## (101) surface of α-cristobalite SiO2 with 4.9 Q³ silanols/nm², loss peak (mostly the O-H stretch of weakly hydrogen-bonded OH bonded to Si; the lower in wavenumber of 2 such) in the infrared difference spectrum (after less before, reacting groups only, field normal to the surface, 20 cm-1 line width) of the step O-H* + Hf(OiPr)4 → O-Hf(OiPr)3* + iPrOH, cell covering 1.6 square nanometres
r2SCAN+rVV10 results
remark: not checked against measurements; the product may have lower forms
infrared intensity lost (per cell, as that of one line of the same height): 47 km/mol

## (2×1)-reconstructed Si(100) surface with each dimer capped by one OH and one H and all OH on the same side of the row, loss peak (mostly the O-H stretch of hydrogen-bonded OH bonded to Si) in the infrared difference spectrum (after less before, reacting groups only, field normal to the surface, 20 cm-1 line width) of the step O-H* + O-MoO2Cl* → (O)2MoO2* + HCl (earlier: MoO2Cl2 binds at O-H and loses Cl as HCl), cell covering 1.2 square nanometres
r2SCAN+rVV10 results
remark: not checked against measurements; the product may have lower forms
infrared intensity lost (per cell, as that of one line of the same height): 75 km/mol